Calculated properties

Formula & Symmetry & Case & Method & Remark & Result \\
\hline
Ru(0001) slab with an ordered (2×2) overlayer of O adatoms in threefold hcp positions (¼ monolayer) & - & surface Ru atom (bonded to 9 Ru, and to O of the adsorbate; 1.2 Å below the adsorbate-free surface's top heavy atom) beside intact adsorbed (3-aminopropyl)triethoxysilane, θ = 0.57 nm⁻² & r2SCAN+rVV10 & - & shortest Ru–Ru bond length 2.58 angstrom; longest Ru–Ru bond 2.72 angstrom; distance from surface Ru to the bonded O atom of the adsorbate 2.42 angstrom \\
aqueous-phase scission of the germanium–silicon bond in Ge(SiH3)(OH)2-SiH3 (a molecular model for SiGe) by HF & - & 1 M etchant, +4 explicit H2O, direct reaction, no adduct formed & r2SCAN-D4/SMD//B3LYP-D4 & this method missed its lab check & complexation free energy at 25 °C (reactant complex minus separated reactants) 11.6 kJ/mol; Gibbs free energy of the first transition state (Ge-F bond formation and Ge-Si bond cleavage) relative to the separated reactants at 25 °C 139.5 kJ/mol; ΔG(separated reactants → intermediate) at 25 °C, with the bond cleaved and a new substituent on the central atom 133.1 kJ/mol; Gibbs energy ΔG at 25 °C of transition state 2 (2 hydrogen transfers) referenced to infinitely separated reactants 127.7 kJ/mol; G(product complex) − G(separated reactants) at 25 °C -14.5 kJ/mol \\
alpha-alumina & R-3c & substitutional Ge impurity at the Al site complexed with a substitutional Zn impurity at the Al site, charge +1, spin 1/2, about C1 symmetry, nucleus: O with 4 Al at 1.86 to 1.98 Å, 4.62 Å from the atom with the most spin & HSE06 & - & ¹⁷O A_iso -3.40 MHz; uniaxial hyperfine constant b of the oxygen-17 nucleus (A∥ = a + 2b) -4.94 MHz; oxygen-17 quadrupole coupling constant (QCC) 1.98 MHz; asymmetry parameter of the electric-field-gradient (EFG) tensor 0.58; N↑ − N↓ in the atom's Voronoi cell 0.028 electrons; atomic s spin population ρ_s (PAW sphere) 0.001 electrons \\
HfO2 & Pca21 & Ti on Hf's site next to Y on Hf's site, charge 0, spin 1/2, about C1 symmetry, nucleus: O with 3 Hf at 2.05 to 2.15 Å, 2.71 Å from the atom with the most spin & r2SCAN on HSE06 geometries & a lower, rearranged state exists; the electron may be partly the host's own & oxygen-17 quadrupole coupling constant (QCC) 0.90 MHz; N↑ − N↓ in the atom's Voronoi cell 0.046 electrons \\
clean (111) surface of platinum & - & O atom (bonded to Ru, and to Pt of the surface; one of 3 alike) of intact adsorbed RuO4, θ = 0.94 nm⁻² & RPBE ΔSCF on r2SCAN+rVV10 geometries & not checked against measurements & BE(O 1s) + Φ(adsorbate-free surface) − BE(O 1s, O bonded to Ru in RuO4 gas) -3.83 eV \\
tungsten carbide & P-6m2 & vacancy-mediated migration of Zn, occupying the C lattice site, associated with a missing C atom & r2SCAN & not checked against measurements & E_b(solute–vacancy), with E_b > 0 for attraction 0.44 eV \\
amorphous mixed oxide of indium, gallium and zinc in the atomic proportions 1:2:1 & - & In atom (bonded to 6 O; 2.58 Å from the defect) at interstitial H (charge +1; as a hydroxyl; nearest metals Zn at 2.4 Å, Ga at 2.4 Å, In at 2.6 Å, In at 2.6 Å and In at 2.7 Å) & r2SCAN & such values missed their lab check, which had only other elements; a learned potential made the glass & ¹¹⁵In nuclear quadrupole coupling constant (C_Q) 189 MHz; EFG tensor asymmetry 0.47 \\
β-Si3N4(0001) surface with 6.0 F atoms and 6.0 NH groups per nm² & - & etch step (*N)2(*NH)SiF + HF(g) + H2O(g) → (*N)(*NH)SiF2 + *NH + H2O(g) (HF breaking the Si-N back bond (to *N), with H2O as the proton's relay), cell area 1.50 nm² & HSE06-D3(BJ)//r2SCAN+rVV10 & one edge is a state of the slab's back & theoretical HOMO–LUMO gap of the thin slab before the step, including surface states 4.98 eV; pre-reaction highest occupied energy level of the slab with respect to vacuum -6.93 eV; LUMO level of the slab before the etch step (E_vac = 0) -1.95 eV; theoretical thin-slab E_gap incl. surface states after reaction and desorption of any volatile product 5.03 eV; top of the slab's occupied states relative to vacuum at the end of the step, with any evolved gas removed -6.92 eV; E_LUMO of the reacted slab (E_vac = 0, any gas product removed) -1.89 eV \\